Calculated properties

r2SCAN+rVV10 predicts that InMe3 adsorbed on GaN(0001), with three F for every four top Ga atoms (coverage 0.95 per nm², reacted: split into InC2H6 (on F and Ga) and CH3 (on Ga), 1 In-C bond opened) (remark: the slab has an unscreened polarization field) has a nonlocal dispersion term of the adsorption energy of -0.46 eV. r2SCAN+rVV10 gives SiMe3(NMe2) adsorbed on fluorinated rutile GeO2(110), with 5.6 terminal F and 5.6 bridging F per nm² (adsorbed without dissociation, 0.93/nm²) (remark: the gap nearly closes, so it's sensitive to the cell and method) a nonlocal dispersion term of the adsorption energy of -0.41 eV. r2SCAN+rVV10 gives ClF$_{3}$ on the bare Y$_{2}$O$_{3}$(111) surface, bixbyite structure (coverage 0.52 per nm², reacted: split into F2Cl (on Y) and F (on Y), 1 Cl-F bond opened) (remark: the gap nearly closes, so it's sensitive to the cell and method) a nonlocal dispersion term of the adsorption energy of -0.28 eV.